Simulation summary

r2SCAN (VASP, relaxed) predicts that P_Si at the a-Ti0.50Si0.50/Si contact (sample 7, plane 1, site 3, neighbours: 4 Ti, 2 Si) has a segregation energy relative to the bulk of -1.25 eV, a change in electron barrier height (ΔΦ_B,n) of -0.06 eV and an added volume ΔV from the dopant of -0.744 Å^3. HSE06 with spin–orbit coupling gives B_Si in the film at the a-Ti0.50Si0.50/Si interface (wide sample 4, site 1, coordination: 2 Ti, 4 Si) a segregation energy relative to the bulk of -1.35 eV and a change in electron barrier height (ΔΦ_B,n) of 0.008 eV. r2SCAN (VASP, relaxed) predicts that As_Si in the film at the a-Ti0.50Si0.50/Si interface (sample 6, site 11, neighbors: 5 Ti, 2 Si) has a segregation energy relative to the bulk of -0.17 eV, a change in electron barrier height (ΔΦ_B,n) of 0.003 eV and an added volume ΔV from the dopant of 1.92 Å^3. HSE06 (VASP, unrelaxed, k points: 2, spin orbit: False) predicts that Sb substituting for Si in plane 3 (site 4, 4 Si neighbors) at the a-Ti0.50Si0.50/Si interface, sample 14 has a segregation energy relative to the bulk of -0.7 eV and a change in electron barrier height (ΔΦ_B,n) of -0.350 eV. HSE06 with spin–orbit coupling gives B for Ge in plane 2 (site 6, with 3 Ge and 1 Si as neighbours) at a contact of amorphous Ti0.50(Si,Ge)0.50 on Si0.5Ge0.5, wide sample 6 a segregation energy relative to the bulk of -0.58 eV and a change in electron barrier height (ΔΦ_B,n) of 0.155 eV. r2SCAN (our DFT code, on VASP's structure) predicts that P for Ge in the film (site 11, with 6 Ti and 2 Si as neighbours) at a contact of amorphous Ti0.50(Si,Ge)0.50 on Si0.5Ge0.5, sample 10 has a segregation energy relative to the bulk of -1.47 eV and a change in electron barrier height (ΔΦ_B,n) of -0.012 eV. r2SCAN (VASP, unrelaxed) predicts that Al for Si in plane 5 (site 3, with 4 Si as neighbours) at a contact of amorphous Ti0.50Si0.50 on Si, wide sample 3 has a segregation energy relative to the bulk of -0.71 eV and a change in electron barrier height (ΔΦ_B,n) of 0.407 eV. r2SCAN (VASP, relaxed) predicts that the Ga-for-Si substitution in layer 2 of wide a-Ti0.50(Si,Ge)0.50/Si0.5Ge0.5 interface sample 6 (site 3, NN: 2 Ge + 2 Si) has a segregation energy relative to the bulk of -0.28 eV, a change in electron barrier height (ΔΦ_B,n) of 0.186 eV and an added volume ΔV from the dopant of 0.0848 Å^3. HSE06 with spin–orbit coupling gives In_Si in the film at the a-Ti0.50Si0.50/Si interface (sample 3, site 1, neighbors: 4 Ti, 3 Si) a segregation energy relative to the bulk of -0.95 eV and a change in electron barrier height (ΔΦ_B,n) of 0.071 eV. r2SCAN (VASP, relaxed, k points: 4) predicts that substitutional Al on Ge site 4, coordinated by 3 Ti, 2 Ge and 1 Si, in atomic layer 1 of the Si0.5Ge0.5/amorphous Ti0.50(Si,Ge)0.50 interface (sample 9) has a segregation energy relative to the bulk of -0.42 eV, a change in electron barrier height (ΔΦ_B,n) of 0.190 eV and an added volume ΔV from the dopant of -0.473 Å^3. HSE06 with spin–orbit coupling gives Sb_Si at the a-Co0.50Si0.50/Si contact (sample 2, plane 1, site 3, neighbours: 4 Co, 2 Si) a segregation energy relative to the bulk of -1.04 eV and a change in electron barrier height (ΔΦ_B,n) of -0.260 eV. r2SCAN (our DFT code, on VASP's structure) gives Se_Si in the film at the a-Ti0.50Si0.50/Si interface (wide sample 4, site 1, coordination: 2 Ti, 4 Si) a segregation energy relative to the bulk of -2.67 eV and a change in electron barrier height (ΔΦ_B,n) of 0.118 eV. HSE06 (VASP, unrelaxed, k points: 2) gives B_Ge in the film at the a-Ti0.50Ge0.50/Ge interface (sample 3, site 5, neighbors: 5 Ti, 3 Ge) a segregation energy relative to the bulk of -0.26 eV and a change in electron barrier height (ΔΦ_B,n) of 0.047 eV. HSE06 with spin–orbit coupling gives S_Si in the film at the a-Ti0.50Si0.50/Si interface (sample 1, site 1, neighbors: 4 Ti, 1 Si) a segregation energy relative to the bulk of -2.76 eV and a change in electron barrier height (ΔΦ_B,n) of 0.05 eV. r2SCAN (VASP, relaxed) predicts that Sb_Si at the a-Ti0.50(Si,Ge)0.50/Si0.5Ge0.5 contact (sample 7, plane 3, site 1, neighbours: 3 Ge, 1 Si) has a segregation energy relative to the bulk of -0.52 eV, a change in electron barrier height (ΔΦ_B,n) of -0.862 eV and an added volume ΔV from the dopant of 8.99 Å^3. r2SCAN (our DFT code, on VASP's structure) gives Ga for Si in plane 3 (site 2, with 4 Si as neighbours) at a contact of amorphous Ti0.50Si0.50 on Si, sample 1 a segregation energy relative to the bulk of -0.57 eV and a change in electron barrier height (ΔΦ_B,n) of 0.350 eV.